| compound | symmetry | system | theory | remark | result |
|---|---|---|---|---|---|
| Al3 Ga1 In4 N8 | Cm | neutral vacancy on the nitrogen sublattice (site 6 of 8), 32-atom supercell | LDA | doubtful | M_tot per cell 0.132 Bohr magnetons; largest on-site spin moment 0.033 Bohr magnetons |
| Ga8Te2Se5S | P1 | Bi substituting for Te (site 2 of 2), 1 in 4 | SOGGA | doubtful: the moment doesn't fit the electron count, so bands are partly filled on this k-mesh | M_tot per cell 0.556 Bohr magnetons; largest on-site spin moment 0.139 Bohr magnetons |
| γ-GaSe | R3m | zinc incorporated on the selenium sublattice (site 2 of 2), substituted fraction x = 1/14 | LDA | doubtful: the moment doesn't fit the electron count, so bands are partly filled on this k-mesh | M_tot per cell 1.826 Bohr magnetons; largest on-site spin moment 0.206 Bohr magnetons |
| BaN3Cl | P21/m | neutral N-on-Cl antisite, 30-atom cell | optB88-vdW | - | M_tot per cell 2 Bohr magnetons; largest on-site spin moment 1.700 Bohr magnetons |
| MgCd3S4 | P3m1 | Au substituting for Cd (site 1 of 3), 1 in 12 | rMS-RPBEl | doubtful: the moment doesn't fit the electron count, so bands are partly filled on this k-mesh | M_tot per cell 0.779 Bohr magnetons; largest on-site spin moment 0.224 Bohr magnetons |
| B2 Co1 O6 Tl1 | R-3 | nickel incorporated on the cobalt sublattice, substituted fraction x = 1/4 | LDA+U | doubtful: the cells may be in different spin or electronic states, so their differences needn't come from the stated change | M_tot per cell 13 Bohr magnetons; largest on-site spin moment 3.115 Bohr magnetons |
| 6H-SiC | P63mc | manganese incorporated on the silicon sublattice (site 3 of 3), substituted fraction x = 1/24 | r²SCAN | - | M_tot per cell 3 Bohr magnetons; largest on-site spin moment 2.857 Bohr magnetons |
| Ba3 Ni1 O4 | R-3c | iridium incorporated on the nickel sublattice, substituted fraction x = 1/4 | vdW-DF2 | - | M_tot per cell 4.996 Bohr magnetons; largest on-site spin moment 1.196 Bohr magnetons |
| Cr1 Ga1 Mg1 S4 | Imma | neutral vacancy on the magnesium sublattice, 28-atom supercell | r²SCAN | - | M_tot per cell 10 Bohr magnetons; largest on-site spin moment 2.763 Bohr magnetons |
| WO3 | P4/nmm | Ir substituting for W, 1 in 8 | LAK | - | M_tot per cell 3 Bohr magnetons; largest on-site spin moment 1.366 Bohr magnetons |
| Cu1 I1 | - | neutral antisite iodine on the copper sublattice in a sheet, 36-atom supercell | LDA | doubtful: the moment doesn't fit the electron count, so bands are partly filled on this k-mesh | M_tot per cell 0.927 Bohr magnetons; largest on-site spin moment 0.267 Bohr magnetons |
| Cu2 S3 Si1 | Cmc21 | palladium incorporated on the copper sublattice, substituted fraction x = 1/12 | PBEsol | doubtful | M_tot per cell 0.345 Bohr magnetons; largest on-site spin moment 0.103 Bohr magnetons |
| Cr1 Ga6 La2 | Fm-3m | neutral antisite gallium on the chromium sublattice, 36-atom supercell | PBEsol | not the ground state; doubtful | M_tot per cell 4.957 Bohr magnetons |
| 2H-BaNiO3 | - | copper incorporated on the nickel sublattice, substituted fraction x = 1/6 | HLE17 | - | M_tot per cell 0.994 Bohr magnetons; largest on-site spin moment 0.331 Bohr magnetons |
| As1 B3 P2 | P3m1 | neutral vacancy on the arsenic sublattice, 24-atom supercell | vdW-DF-cx | doubtful: the moment doesn't fit the electron count, so bands are partly filled on this k-mesh | M_tot per cell 0.625 Bohr magnetons; largest on-site spin moment 0.241 Bohr magnetons |
| 4H-GeC | - | neutral vacancy on the germanium sublattice (site 1 of 2), 32-atom supercell | AM05 | doubtful | M_tot per cell 0.440 Bohr magnetons; largest on-site spin moment 0.207 Bohr magnetons |
| Ca1 O6 Ru2 | P-31m | neutral antisite calcium on the ruthenium sublattice, 27-atom supercell | HSE06 | - | M_tot per cell 0.000 Bohr magnetons; largest on-site spin moment 1.754 Bohr magnetons |
| tetragonal spinel GeCu2O4 | - | selenium incorporated on the copper sublattice, substituted fraction x = 1/8 | LDA | not the ground state; doubtful: the run may have ended in a false, metastable or unconverged electronic or spin state | M_tot per cell 0.000 Bohr magnetons; largest on-site spin moment 0.000 Bohr magnetons |
| H1 In1 O2 | P213 | neutral vacancy on the indium sublattice, 64-atom supercell | r²SCAN | - | M_tot per cell 3 Bohr magnetons; largest on-site spin moment 0.732 Bohr magnetons |
| Ba4 Ge1 I2 Te1 | P2/m | neutral vacancy on the barium sublattice (next to 2 Ge, 3 I and 1 Te), 32-atom supercell | r²SCAN | - | M_tot per cell 2 Bohr magnetons; largest on-site spin moment 0.457 Bohr magnetons |
| Sr2Rh4NiSb3 | P-4m2 | neutral Sr-on-Rh antisite (site 3 of 3), 30-atom cell | r²SCAN | doubtful | M_tot per cell 0.669 Bohr magnetons |
| Na3TeH | P63/mmc | P substituting for Te, 1 in 6 | HLE17 | - | M_tot per cell 1 Bohr magnetons; largest on-site spin moment 0.384 Bohr magnetons |
| O3 Te1 | R-3c | beryllium incorporated on the tellurium sublattice, substituted fraction x = 1/8 | PBEsol+SOC | - | M_tot per cell 4 Bohr magnetons; largest on-site spin moment 0.501 Bohr magnetons; largest single-atom μ_orb (magnitude) 0.002 Bohr magnetons |
| Mg3 Mn1 N3 | P3 | neutral antisite magnesium on the manganese sublattice, 42-atom supercell | MGGAC | doubtful: the moment doesn't fit the electron count, so bands are partly filled on this k-mesh | M_tot per cell 2.416 Bohr magnetons; largest on-site spin moment 2.119 Bohr magnetons |